First-principles data

Crystal & Symmetry & Theory & Result \\
\hline
Tl₂UGeS₄ & P2/m, no. 10 & r2SCAN+rVV10 & energy above hull (E_hull) 58 meV atom⁻¹; atomization energy per atom 4.28 eV/atom; density 6.94 g/cm3 \\
Nb₆GaC₄ & Cmcm, no. 63 & DFT-r2SCAN & abs. cross section per particle volume (small sphere in water, 400–700 nm) 13 μm²/μm³; abs. cross section per particle volume (small sphere in water, 700–1350 nm) 4.7 μm²/μm³ \\
Zr5Pb3As & P63/mcm & DFT-r2SCAN & atomic volume 22.2 A^3/atom \\
CuGeSiP3 & Cm & DFT-r2SCAN & ε1 at 633 nm 20; ε2 at 633 nm 4.1 \\
Ti₂Pd₃In₂ & R3̄m, no. 166 & DFT-r2SCAN & ρλ along the worst axis 39.4 ×10⁻¹⁶ Ω m² \\
Zr₆C₃O₂ & C2/m, no. 12 & DFT-r2SCAN & average Bader volume per Zr atom 14.2 Å^3; average Bader volume per C atom 14.4 Å^3; average Bader volume per O atom 11.7 Å^3 \\
C₁₁H₁₄BrNO₂ & P1̄, no. 2 & r2SCAN+rVV10 & shortest H–O distance 0.98 angstrom; shortest H–N distance 1.01 angstrom; shortest C–H distance 1.08 angstrom; shortest C–O distance 1.24 angstrom; shortest C–N distance 1.34 angstrom; dNN(C–C) 1.38 angstrom \\
BeCN₂ & I4̄2d, no. 122 & r2SCAN shifted to the HSE06 gap & refractive index at 589 nm (E ⊥ c) 1.72; index of refraction along c at a wavelength of 589 nm 2.36 \\
CsCeO(AsO₄) & C2/c, no. 15 & DFT-HSE06 & calculated VBM–CBM gap 3.82 eV \\
LaAuZnAs2 & P3m1 & DFT-r2SCAN & DOS at the Fermi level (SOC included) 0.03 per eV per atom \\
LaCuGeF & P4/nmm, no. 129 & DFT-r2SCAN & formation energy -1.88 eV/atom \\
Bi(IO₃)₃ & P2₁/c, no. 14 & DFT-r2SCAN & shortest I–O distance 1.81 angstrom; shortest Bi–O distance 2.39 angstrom \\
C₂H₄N₄O₂S₂ & P2₁/c, no. 14 & r2SCAN+rVV10 & shortest H–N distance 1.01 angstrom; shortest C–N distance 1.29 angstrom; shortest O–S distance 1.44 angstrom; shortest C–S distance 1.73 angstrom \\
LiNb5O8 & P21/c & DFT-r2SCAN & average Bader volume per Li atom 3.6 Å^3; average Bader volume per Nb atom 12.2 Å^3; average Bader volume per O atom 14.3 Å^3 \\
LaPt₄Cu & P6̄m2, no. 187 & DFT-r2SCAN & plasma energy 3.27 eV; rms Fermi velocity ⟨v_F²⟩^(1/2) 2.84 ×10⁵ m/s; ρλ 15.7 ×10⁻¹⁶ Ω m²; minimum plasma energy ħω_p 2.95 eV; ħω_p (max) 3.83 eV; ρ × λ (best axis) 10.9 ×10⁻¹⁶ Ω m² \\
Ca₂NiCu & R3m, no. 160 & r2SCAN+rVV10 & L* value 76; redness (a*) 0.00; CIE b* -2; colour coordinate C* (CIELAB) 2 \\